DFT results

a-InGaZnO4 at a low density of 5.53 g/cm³, Zn atom (bonded to 4 O; 3.59 Å from the defect) at an O vacancy (charge 0; the missing O was bonded to 2 In and 2 Zn; nearest metals In at 1.6 Å, In at 1.9 Å, Zn at 2.4 Å, Zn at 3.1 Å and Ga at 3.6 Å) by DFT (r2SCAN) (remark: not checked against measurements; a learned potential made the glass; with the core hole its sign may differ) -> initial-state Zn 1s binding-energy shift (relative to its element's mean in the defect-free film) 0.57 eV, initial-state Zn 1s binding-energy shift (relative to the same atom without the defect) 0.21 eV
loss of one H atom from adsorbed CH3O to the N/Ti-terminated TiN(100) surface, leaving HCHO* and H* by r2SCAN+rVV10//rev-vdW-DF2 (remark: not checked against measurements) -> reaction energy (each species adsorbed separately) 1.16 eV
the reaction Ta(NH)Br2* → TaBr2* + NH* on N-terminated ε-TaN(10-11) by harmonic transition-state theory on optB88-vdW//rev-vdW-DF2 (remark: the same calculation in rev-vdW-DF2 missed its lab check on barriers; the saddle has no imaginary mode on a rigid slab) -> log10 of the forward rate constant in s⁻¹ (200 °C) 1.1, log10 of the forward rate constant in s⁻¹ (300 °C) 3.1, log10 of the forward rate constant in s⁻¹ (400 °C) 4.4, log10 of the backward rate constant in s⁻¹ (300 °C, per site at unit coverages) 7.9
splitting of CH2OH* into CH2* and OH* on the scandium/silicon-terminated (010) face of ScSi (c the shortest axis, b the longest) by harmonic transition-state theory on RPBE//rev-vdW-DF2 (remark: the program warned about an electronic state) -> log10 of the backward rate constant in s⁻¹ (300 °C, per site at unit coverages) -2.1
monoclinic Ga2O3, vacancy-mediated N diffusion on the O sublattice, path: the lowest for long-range travel along one line, charge -1 by DFT (r2SCAN) (remark: a rival form or path lies close; not checked against measurements) -> migration volume (positive if pressure raises the barrier) 3.8 Å³, slope of the migration barrier with tensile biaxial strain in the (001) plane -75 meV/%, slope of the migration barrier with tensile strain under uniaxial stress along [100] 61 meV/%
single rhodium atom on free-standing graphene with a C monovacancy under a 2% biaxial tensile strain, at the transition state for passing through by r2SCAN+rVV10 (remark: the spin state depends on the k-mesh) -> Hirshfeld moment of Rh 0.04 μB, net spin moment 0 μB
HfO2 (Pca21, orthorhombic), interstitial In atom, in the lowest form on its migration path by DFT-PBEsol (remark: depends on the cell's size; not checked against measurements) -> relaxation volume (charge +3, Fermi level at the valence band top) 22.9 Å³, relaxation volume (charge +3, Fermi level at the conduction band bottom) 28.4 Å³
vapor-phase La(NH2)2 splitting into neutral La(NH2) and NH2 fragments by r2SCAN-D4//ωB97X-D3(BJ) (remark: not checked against measurements) -> bond dissociation energy at 0 K 3.72 eV